## tetragonal La₂MgGaN in P4/mmm
r2SCAN results
bare Drude plasma energy: 2.25 eV
lowest unscreened intraband plasma energy over electric-field directions: 2.09 eV
ħω of the lowest plasmon: 10.03 eV
plasmonic figure of merit −ε′/ε″ at 633 nm: 0.06
solar absorptivity of the opaque material: 49 %
visible light transmittance of a 10 nm film: 29 %

## orthorhombic YIrC₂ in Amm2
r2SCAN results
bare Drude plasma energy: 2.93 eV
lowest unscreened intraband plasma energy over electric-field directions: 2.31 eV
ħω of the lowest plasmon: 16.68 eV
solar absorptivity of the opaque material: 57 %
visible light transmittance of a 10 nm film: 36 %
hyperbolic bandwidth: 0.39 eV

## BaNiSbH2 in P63/mmc
r2SCAN results
bare Drude plasma energy: 3.87 eV
lowest unscreened intraband plasma energy over electric-field directions: 3.76 eV
ħω of the lowest plasmon: 11.95 eV
solar absorptivity of the opaque material: 54 %
visible light transmittance of a 10 nm film: 48 %
hyperbolic bandwidth: 0.00 eV

## Nb5MoSb2 in P-4m2
r2SCAN results
bare Drude plasma energy: 3.26 eV
lowest unscreened intraband plasma energy over electric-field directions: 3.13 eV
ħω of the lowest plasmon: 20.41 eV
solar absorptivity of the opaque material: 39 %
visible light transmittance of a 10 nm film: 13 %
hyperbolic bandwidth: 0.00 eV

## tetragonal CaPd₂AsP in I4mm
r2SCAN results
bare Drude plasma energy: 4.96 eV
lowest unscreened intraband plasma energy over electric-field directions: 4.38 eV
ħω of the lowest plasmon: 14.53 eV
solar absorptivity of the opaque material: 49 %
visible light transmittance of a 10 nm film: 37 %
hyperbolic bandwidth: 0.11 eV

## orthorhombic Nb₃Mn in Immm
r2SCAN results
bare Drude plasma energy: 4.57 eV
lowest unscreened intraband plasma energy over electric-field directions: 3.76 eV
ħω of the lowest plasmon: 13.64 eV
plasmonic figure of merit −ε′/ε″ at 633 nm: 0.37
solar absorptivity of the opaque material: 32 %
visible light transmittance of a 10 nm film: 17 %

## K2IrBr6 in Fm-3m
r2SCAN+rVV10 results
bare Drude plasma energy: 1.54 eV
ħω of the lowest plasmon: 0.74 eV
interband absorption onset energy: 2.85 eV
transparency bandwidth above the plasmon resonance: 2.11 eV
solar absorptivity of the opaque material: 86 %
visible light transmittance of a 10 nm film: 93 %

## hexagonal Mg₆ZnAl₂ in P-62m
r2SCAN results
bare Drude plasma energy: 6.61 eV
lowest unscreened intraband plasma energy over electric-field directions: 5.97 eV
ħω of the lowest plasmon: 12.17 eV
plasmonic figure of merit −ε′/ε″ at 633 nm: 1.3
solar absorptivity of the opaque material: 18 %
visible light transmittance of a 10 nm film: 14 %

## La8Ge3Te4S in R-3m
r2SCAN+rVV10 results
bare Drude plasma energy: 2.90 eV
lowest unscreened intraband plasma energy over electric-field directions: 2.76 eV
ħω of the lowest plasmon: 0.80 eV
transparency bandwidth above the plasmon resonance: 0.00 eV
solar absorptivity of the opaque material: 66 %
visible light transmittance of a 10 nm film: 49 %

## rhombohedral Ca₂IrGa in R3m
r2SCAN+rVV10 results
bare Drude plasma energy: 3.89 eV
lowest unscreened intraband plasma energy over electric-field directions: 3.70 eV
ħω of the lowest plasmon: 8.12 eV
solar absorptivity of the opaque material: 40 %
visible light transmittance of a 10 nm film: 34 %
hyperbolic bandwidth: 0.00 eV

## tetragonal ScHf₂Ir₉ in P4/mmm
r2SCAN results
bare Drude plasma energy: 5.69 eV
lowest unscreened intraband plasma energy over electric-field directions: 5.40 eV
ħω of the lowest plasmon: 13.82 eV
plasmonic figure of merit −ε′/ε″ at 633 nm: 0.07
solar absorptivity of the opaque material: 37 %
visible light transmittance of a 10 nm film: 22 %

## Ni3GaTe2 in P63/mmc
r2SCAN+rVV10 results
bare Drude plasma energy: 4.04 eV
lowest unscreened intraband plasma energy over electric-field directions: 1.57 eV
ħω of the lowest plasmon: 17.05 eV
solar absorptivity of the opaque material: 47 %
visible light transmittance of a 10 nm film: 34 %
hyperbolic bandwidth: 0.00 eV

## orthorhombic BaSr₅In₆ in Cmmm
r2SCAN results
bare Drude plasma energy: 4.63 eV
lowest unscreened intraband plasma energy over electric-field directions: 3.76 eV
ħω of the lowest plasmon: 9.87 eV
plasmonic figure of merit −ε′/ε″ at 633 nm: 0.56
solar absorptivity of the opaque material: 35 %
visible light transmittance of a 10 nm film: 33 %

## CaSc3Se4 in P4/mmm
r2SCAN results
bare Drude plasma energy: 4.31 eV
lowest unscreened intraband plasma energy over electric-field directions: 2.44 eV
ħω of the lowest plasmon: 2.09 eV
transparency bandwidth above the plasmon resonance: 1.01 eV
plasmonic figure of merit −ε′/ε″ at 633 nm: 0.92
solar absorptivity of the opaque material: 47 %

## LaIr12B6 in R-3m
r2SCAN results
bare Drude plasma energy: 2.69 eV
lowest unscreened intraband plasma energy over electric-field directions: 2.64 eV
solar absorptivity of the opaque material: 42 %
visible light transmittance of a 10 nm film: 17 %
hyperbolic bandwidth: 0.00 eV
average interband contribution to Im(ε) in the 800–2500 nm range: 37

## rhombohedral Sr₂IrSi in R3m
r2SCAN+rVV10 results
bare Drude plasma energy: 4.23 eV
lowest unscreened intraband plasma energy over electric-field directions: 2.10 eV
ħω of the lowest plasmon: 11.54 eV
plasmonic figure of merit −ε′/ε″ at 633 nm: 0.03
solar absorptivity of the opaque material: 46 %
visible light transmittance of a 10 nm film: 41 %

## monoclinic Sr₄PdAg₂ in C2/m
r2SCAN results
bare Drude plasma energy: 3.00 eV
lowest unscreened intraband plasma energy over electric-field directions: 2.57 eV
ħω of the lowest plasmon: 6.30 eV
plasmonic figure of merit −ε′/ε″ at 633 nm: 0.83
solar absorptivity of the opaque material: 37 %
visible light transmittance of a 10 nm film: 48 %

## orthorhombic Ba₃Rh₂In₃ in Cmcm
r2SCAN results
bare Drude plasma energy: 2.52 eV
lowest unscreened intraband plasma energy over electric-field directions: 1.68 eV
ħω of the lowest plasmon: 9.58 eV
plasmonic figure of merit −ε′/ε″ at 633 nm: 0.26
solar absorptivity of the opaque material: 42 %
visible light transmittance of a 10 nm film: 32 %

## V3W3Ge2 in R32
r2SCAN results
bare Drude plasma energy: 3.27 eV
ħω of the lowest plasmon: 22.13 eV
solar absorptivity of the opaque material: 40 %
visible light transmittance of a 10 nm film: 13 %
hyperbolic bandwidth: 0.00 eV
average interband contribution to Im(ε) in the 800–2500 nm range: 43

## rhombohedral Zn₁₂InGa₇ in R-3m
r2SCAN results
bare Drude plasma energy: 6.06 eV
lowest unscreened intraband plasma energy over electric-field directions: 5.73 eV
ħω of the lowest plasmon: 12.83 eV
plasmonic figure of merit −ε′/ε″ at 633 nm: 1.7
solar absorptivity of the opaque material: 13 %
visible light transmittance of a 10 nm film: 10 %

## orthorhombic LaPd₆Au₅ in Immm
r2SCAN results
bare Drude plasma energy: 3.93 eV
lowest unscreened intraband plasma energy over electric-field directions: 3.47 eV
plasmonic figure of merit −ε′/ε″ at 633 nm: 0.12
solar absorptivity of the opaque material: 42 %
visible light transmittance of a 10 nm film: 25 %
hyperbolic bandwidth: 0.00 eV

## monoclinic Sc₄Ru₂Sn₅ in P2/m
r2SCAN results
bare Drude plasma energy: 4.16 eV
lowest unscreened intraband plasma energy over electric-field directions: 2.61 eV
ħω of the lowest plasmon: 14.48 eV
plasmonic figure of merit −ε′/ε″ at 633 nm: 0.05
solar absorptivity of the opaque material: 38 %
visible light transmittance of a 10 nm film: 21 %

## orthorhombic Ca₂Cu in Pnma
r2SCAN results
bare Drude plasma energy: 3.17 eV
lowest unscreened intraband plasma energy over electric-field directions: 2.83 eV
ħω of the lowest plasmon: 10.03 eV
plasmonic figure of merit −ε′/ε″ at 633 nm: 1.4
solar absorptivity of the opaque material: 31 %
visible light transmittance of a 10 nm film: 50 %

## Sr2Mg4InSn3 in P-4m2
r2SCAN results
bare Drude plasma energy: 3.94 eV
lowest unscreened intraband plasma energy over electric-field directions: 0.75 eV
ħω of the lowest plasmon: 11.51 eV
solar absorptivity of the opaque material: 48 %
visible light transmittance of a 10 nm film: 21 %
hyperbolic bandwidth: 0.62 eV

## monoclinic Pd₅AgAl₆ in P2/m
r2SCAN results
bare Drude plasma energy: 7.53 eV
lowest unscreened intraband plasma energy over electric-field directions: 7.31 eV
ħω of the lowest plasmon: 2.17 eV
transparency bandwidth above the plasmon resonance: 0.00 eV
plasmonic figure of merit −ε′/ε″ at 633 nm: 3.5
solar absorptivity of the opaque material: 27 %

## trigonal PaCoP in P-3m1
r2SCAN results
bare Drude plasma energy: 2.08 eV
lowest unscreened intraband plasma energy over electric-field directions: 1.85 eV
ħω of the lowest plasmon: 17.31 eV
solar absorptivity of the opaque material: 47 %
visible light transmittance of a 10 nm film: 20 %
hyperbolic bandwidth: 0.00 eV

## orthorhombic Hf₃Nb₂B₆ in Cmmm
r2SCAN results
bare Drude plasma energy: 4.32 eV
lowest unscreened intraband plasma energy over electric-field directions: 2.93 eV
ħω of the lowest plasmon: 21.48 eV
solar absorptivity of the opaque material: 47 %
visible light transmittance of a 10 nm film: 25 %
hyperbolic bandwidth: 0.00 eV

## monoclinic Sc₄SiTe₂Se in P2/m
r2SCAN results
bare Drude plasma energy: 3.36 eV
lowest unscreened intraband plasma energy over electric-field directions: 2.50 eV
ħω of the lowest plasmon: 16.82 eV
solar absorptivity of the opaque material: 60 %
visible light transmittance of a 10 nm film: 42 %
hyperbolic bandwidth: 0.20 eV

## cubic Na₆Au₂O in Fm-3m
r2SCAN results
bare Drude plasma energy: 2.95 eV
ħω of the lowest plasmon: 2.08 eV
interband absorption onset energy: 0.44 eV
transparency bandwidth above the plasmon resonance: 0.00 eV
plasmonic figure of merit −ε′/ε″ at 633 nm: 0.63
solar absorptivity of the opaque material: 56 %

## tetragonal Zr₄Ru₅Al in P4/mmm
r2SCAN results
bare Drude plasma energy: 4.37 eV
lowest unscreened intraband plasma energy over electric-field directions: 3.28 eV
ħω of the lowest plasmon: 13.59 eV
solar absorptivity of the opaque material: 46 %
visible light transmittance of a 10 nm film: 21 %
hyperbolic bandwidth: 0.00 eV

## Sc5Ir4Ga in P4/mmm
r2SCAN results
bare Drude plasma energy: 3.50 eV
lowest unscreened intraband plasma energy over electric-field directions: 3.36 eV
ħω of the lowest plasmon: 12.83 eV
plasmonic figure of merit −ε′/ε″ at 633 nm: 0.49
solar absorptivity of the opaque material: 41 %
visible light transmittance of a 10 nm film: 34 %

## YGe2 in Cmcm
r2SCAN results
bare Drude plasma energy: 5.35 eV
lowest unscreened intraband plasma energy over electric-field directions: 2.84 eV
ħω of the lowest plasmon: 15.62 eV
plasmonic figure of merit −ε′/ε″ at 633 nm: 0.27
solar absorptivity of the opaque material: 41 %
visible light transmittance of a 10 nm film: 34 %